Simulation summary

optB88-vdW//rev-vdW-DF2 run on RuCl2(CO)3* fragmentation step giving RuCl2(CO)2* + CO* on an Ru(0001) slab (remark: the same calculation in rev-vdW-DF2 missed its lab check; it probably has a faster way to split; further bonds break past the saddle) finished: forward activation barrier from the adsorbed reactant = 0.20 eV, energy of the activated complex relative to the reactant in the gas phase = -4.54 eV
rev-vdW-DF2 run on CH2CHCHCH* → CHCHCHCH* + H* on Mo(110) (remark: this method missed its lab check) finished: forward activation barrier from the adsorbed reactant = 0.30 eV